Computed values

Formula & Symmetry & Method & Result \\
\hline
Ti2NbPt & P42/mmc & DFT-r2SCAN & field gradient Vzz (Ti) 3.09 ×10²¹ V/m²; field gradient's asymmetry (Ti) 0.01; quadrupole coupling size (Ti) 18.4 MHz; highest NQR line (Ti) 3.95 MHz; field gradient Vzz (Nb) 12.5 ×10²¹ V/m²; field gradient's asymmetry (Nb) 0.00 \\
Bi$_{2}$PdPtSr & P2$_{1}$/m & r²SCAN+rVV10 & field gradient Vzz (Sr) 3.49 ×10²¹ V/m²; field gradient's asymmetry (Sr) 0.90; quadrupole coupling size (Sr) 25.7 MHz; highest NQR line (Sr) 3.99 MHz; field gradient Vzz (Pd) -0.99 ×10²¹ V/m²; field gradient's asymmetry (Pd) 0.87 \\
rhombohedral Nb$_{2}$O$_{6}$Pb & R3m & DFT-r2SCAN & field gradient Vzz (Nb) 4.00 ×10²¹ V/m²; field gradient's asymmetry (Nb) 0.74; quadrupole coupling size (Nb) 31.0 MHz; highest NQR line (Nb) 4.93 MHz \\
PtSbTe & Pmn2$_{1}$ & r²SCAN+rVV10 & field gradient Vzz (Sb) 24.4 ×10²¹ V/m²; field gradient's asymmetry (Sb) 0.04; quadrupole coupling size (Sb) 320 MHz; highest NQR line (Sb) 96.1 MHz; field gradient Vzz (Te) -14.4 ×10²¹ V/m²; field gradient's asymmetry (Te) 0.84 \\